DFT results

wurtzite BeO (P63mc) (+2% uniaxial strain along [1-100]) was studied in DFT (r2SCAN), where its mean transverse strain equals -0.362 %.
Within PBEsol on HSE06 bands + spin-orbit coupling, hexagonal yttrium nitride (No. 194) is found to have an electron mobility at 300 K (mean over directions) of 155.5 cm²/(V s), an electron mobility at 300 K (in the basal plane) of 119.0 cm²/(V s), an electron mobility at 300 K (along c) of 228.4 cm²/(V s), a hole mobility at 300 K (mean over directions) of 135.2 cm²/(V s), a hole mobility at 300 K (in the basal plane) of 76.34 cm²/(V s) and a hole mobility at 300 K (along c) of 252.8 cm²/(V s). When YN (Fm-3m) is measured, the electron mobility is 10.4 cm²/(V s) (film, 7.7e+19 carriers per cm³, 298 K, Hall mobility).
SrFeCoSi2 (I-4m2) (+1.5% biaxial strain in the (001) plane) was studied in PET-OMat-S (machine-learned potential), where its volume equals 17 Å³ per atom.
Within r2SCAN-L, tetragonal GaAg$_{3}$Ca (No. 107) (in the BaAg$_{3}$Ga lattice) is found to have a density of states within about 0.2 eV of the Fermi level of 0.469 states/eV per atom.